First-principles data

the aqueous cleavage of the Al-N bond of Al(NH2)2(NH3)-NHAl(NH2)2(NH3) (a cluster model of AlN) by OH⁻ (3 further explicit waters, etchant at 1 mol/L, hydrolysis) was studied in ωB97M-V/SMD//B3LYP-D4 (remark: this method missed its lab check; includes the metal's uptake of water; the metal may hold too few waters; forms with a further bridge, which can be much lower, were left out), where its Eel(TS) − ΣE_el(isolated reactants) for Al–N cleavage equals -192.8 kJ/mol and its electronic energy change from the isolated reactants to the product complex equals -223.8 kJ/mol.
the aqueous oxidation of the Si-H bond of Si(CH3)3-H (a cluster model of hydrogen-rich SiC or SiCO) by H2O2 (3 additional explicit water molecules, 1 M etchant, single-step oxidation) was studied in ωB97M-V/SMD//B3LYP-D4 (remark: this method missed its lab check; probably too high, as this functional overestimates saddles with a long O-O bond), where its electronic energy of the transition state relative to the separated reactants (Si-O forms, H-O forms, Si-H breaks, O-O breaks and 4 H transfers) equals 125.5 kJ/mol.